Computed values

bare Ru(0001) surface, bis(ethylcyclopentadienyl)ruthenium adsorbed on a full inhibitor layer of CF3COOH (bound by CF3COOH → C2O2F3* + ½ H2; 6.3 per nm²), less one molecule per cell,, 1.57 nm² cell | optB88-vdW//r2SCAN+rVV10 (remark: not checked against measurements; the inhibitors move aside, over an unknown barrier) | E_ads of the molecule (negative = bound) -1.20 eV
a-Si3N4 slab terminated by NH2 (4.3 nm⁻²) and NH (4.3 nm⁻²), MoO2Cl2 adsorbed on a full inhibitor layer of butanoic acid (bound by nPrCOOH + NH2* → C4H7O2* + NH3; 4.3 per nm²), 1.16 nm² cell | HSE06-D3(BJ)//r2SCAN+rVV10 (remark: not checked against measurements; one patch of a glass that a learned potential made; the slab has a lower form) | E_ads of the molecule (negative = bound) -1.13 eV